Simulation summary

| Crystal | Case | Theory | Remark | Result |
|---|---|---|---|---|
| wet-etch step in which aqueous H$_2$O$_2$ breaks the In-O bond of the In$_2$O$_3$ cluster model In(OH)$_2$(H$_2$O)-OIn(OH)$_2$(H$_2$O) while keeping its own O-O bond | 3 further explicit waters, etchant at 1 mol/L, a path on which the metal first binds the new group | ωB97M-V/C-PCM//B3LYP-D4 | this method missed its lab check; includes the metal's uptake of water; the metal may hold too few waters; forms with a further bridge, which can be much lower, were left out | reactant-complex free energy at 25 °C, referenced to the free reactants -43.7 kJ/mol; Gibbs free energy of the first transition state (In-O bond formation) relative to the separated reactants at 25 °C -29.5 kJ/mol; ΔG of the first intermediate (bond unbroken, new non-aqua ligand on the metal) vs. separated reactants at 25 °C -50.7 kJ/mol; free energy of the second transition state (2 hydrogen transfers) with respect to the isolated reactants at 25 °C -46.9 kJ/mol; relative Gibbs energy ΔG of INT2 (bond uncleaved, incoming non-water group bound to the metal, 25 °C, separated reactants as zero) -60.0 kJ/mol; ΔG(TS3, In–O cleavage) vs. separated reactants at 25 °C -16.4 kJ/mol |
| the aqueous oxidation of the Si-Sb bond of SiH2(OH)-SbH2 (a cluster model of antimony-doped silicon) by peracetic acid | 3 further explicit waters, etchant at 1 mol/L, multistep oxidation | ωB97M-V/C-PCM//B3LYP-D4 | this method missed its lab check | reactant-complex free energy at 25 °C, referenced to the free reactants 27.1 kJ/mol; Gibbs energy of the first transition state relative to the separated reactants (Sb-O forms and O-O breaks, 25 °C) 91.3 kJ/mol; Gibbs energy of the first intermediate relative to the separated reactants (with the bond whole after the oxidant has split, 25 °C) -201.7 kJ/mol; Gibbs energy of the second intermediate relative to the separated reactants (with the bond whole after the oxidant has split, 25 °C) -196.3 kJ/mol; Gibbs energy of the third transition state relative to the separated reactants (Si-O forms and Si-Sb breaks, 25 °C) -134.4 kJ/mol; relative free energy of the product complex (PC) at 25 °C, with the sum of the isolated reactants set to zero -398.0 kJ/mol |
| reaction of HF with Si(OH)$_2$F–OSi(OH)$_3$ (model compound for SiO$_2$) that cleaves the Si–O linkage in aqueous solution | 3 further explicit waters, etchant at 1 mol/L, associative path | DLPNO-CCSD(T)/CBS//B3LYP-D4 plus ωB97M-V/SMD solvation | this method missed its lab check | reactant-complex free energy at 25 °C, referenced to the free reactants 18.4 kJ/mol; Gibbs free energy of the first transition state (Si-F bond formation) relative to the separated reactants at 25 °C 47.8 kJ/mol; ΔG of the first intermediate (adduct) vs. separated reactants at 25 °C 25.3 kJ/mol; Gibbs free energy change from the isolated reactants to the second transition state (hydrogen transfer) at 25 °C 43.1 kJ/mol; relative free energy at 25 °C of the adduct formed as the second intermediate, with the sum of the isolated reactants set to zero 39.0 kJ/mol; ΔG(TS3, Si–O cleavage) vs. separated reactants at 25 °C 40.6 kJ/mol |
| the aqueous oxidation of the Si-H bond of SiH(SiH3)2-H (a cluster model of silicon) by H2O2 with NH3 | 3 further explicit waters, etchant at 1 mol/L, its parts already together, multistep oxidation | r2SCAN-D4/SMD//B3LYP-D4 | this method missed its lab check | reactant-complex free energy at 25 °C, referenced to the free reactants 27.2 kJ/mol; Gibbs free energy of the first transition state (Si-O bond formation) relative to the separated reactants at 25 °C 55.8 kJ/mol; ΔG$_{IM}$ relative to the sum of the isolated reactants (adduct intermediate, T = 25 °C) 49.6 kJ/mol; TS2 free energy at 25 °C referenced to infinitely separated reactants (H-O bond making, Si-H and O-O bond breaking) 66.1 kJ/mol; relative free energy of the product complex (PC) at 25 °C, with the sum of the isolated reactants set to zero -385.3 kJ/mol |
| aqueous B-O scission with HF$_2$⁻ as the etching species (B(OH)$_2$-OB(OH)$_2$ cluster for B$_2$O$_3$) | 3 further explicit waters, etchant at 1 mol/L, associative path | ωB97M-V/C-PCM//B3LYP-D4 | this method missed its lab check | reactant-complex free energy at 25 °C, referenced to the free reactants 12.4 kJ/mol; ΔG$_{TS1}$ referenced to the separate reactants (B–F bond making and H transfer, T = 25 °C) 57.5 kJ/mol; ΔG$_{IM}$ relative to the sum of the isolated reactants (adduct intermediate, T = 25 °C) 14.1 kJ/mol; relative Gibbs energy of TS2 (B-O cleavage and H transfer, 25 °C, separated reactants = 0) 36.9 kJ/mol; relative free energy of the product complex (PC) at 25 °C, with the sum of the isolated reactants set to zero -7.2 kJ/mol |
| reaction of HF with Ge(OGeH$_3$)(OH)$_2$–OGeH$_3$ (model compound for GeO$_2$) that cleaves the Ge–O linkage in aqueous solution | 3 further explicit waters, etchant at 1 mol/L, associative path | LC-ωPBE-D3(BJ)/SMD//B3LYP-D4 | this method missed its lab check | reactant-complex free energy at 25 °C, referenced to the free reactants 12.9 kJ/mol; Gibbs free energy of the first transition state (Ge-F bond formation and 2 H transfers) relative to the separated reactants at 25 °C 46.0 kJ/mol; ΔG of the first intermediate (adduct) vs. separated reactants at 25 °C 23.5 kJ/mol; Gibbs free energy change from the isolated reactants to the second transition state (hydrogen transfer) at 25 °C 27.7 kJ/mol; relative free energy at 25 °C of the adduct formed as the second intermediate, with the sum of the isolated reactants set to zero 13.5 kJ/mol; ΔG(TS3, Ge–O cleavage) vs. separated reactants at 25 °C 32.7 kJ/mol |
| aqueous cleavage of the Ge-Si bond of Ge(OSiH3)(SiH3)2-SiH3 (a cluster model of SiGe under its native oxide) by water | 3 further explicit waters, in pure water, direct path with no adduct | PBE0-D3(BJ)/SMD//B3LYP-D4 | this method missed its lab check | reactant-complex free energy at 25 °C, referenced to the free reactants 18.7 kJ/mol; ΔG(separated reactants → TS, 25 °C) for concerted Ge–O formation, Ge–Si cleavage and H transfer 160.6 kJ/mol; relative free energy of the product complex (PC) at 25 °C, with the sum of the isolated reactants set to zero 16.9 kJ/mol |
| aqueous cleavage of the Hf-O bond of Hf(OH)3-OAl(OH)2(H2O) (a cluster model of doped or mixed HfO2) by OH⁻ | 3 further explicit waters, etchant at 1 mol/L, hydrolysis | PBE0-D3(BJ)/SMD//B3LYP-D4 | this method missed its lab check; includes the metal's uptake of water; the metal may hold too few waters; forms with a further bridge, which can be much lower, were left out | reactant-complex free energy at 25 °C, referenced to the free reactants -92.1 kJ/mol; ΔG‡ (Hf–O cleavage, 25 °C, vs. separated reactants) -53.7 kJ/mol; relative free energy of the product complex (PC) at 25 °C, with the sum of the isolated reactants set to zero -86.3 kJ/mol |